NiAs-type barium monoxide [P6_3/mmc], (10-10) plane strained biaxially by +2%, remaining dimensions unchanged by HSE06 => theoretical smallest direct gap 3.814 eV; vs experiment: unstrained BaO (NaCl type, Fm-3m): smallest direct gap = 3.98 eV (single crystal, 2 K, direct gap at X point)
Rh3V2Mg [P4/mmm] by r2SCAN => resistivity times mean free path, ρλ (mean over directions) 9.696 10⁻¹⁶ Ω m², resistivity times mean free path, ρλ (in the basal plane) 9.881 10⁻¹⁶ Ω m², resistivity times mean free path, ρλ (along c) 9.347 10⁻¹⁶ Ω m²
Al6CuPt [P4/mmm] by HSE06 => density of states within about 0.2 eV of the Fermi level 0.327 states/eV per atom
Au4K6BrCl [I4/mmm] by BEEF-vdW => volume 33 Å³/atom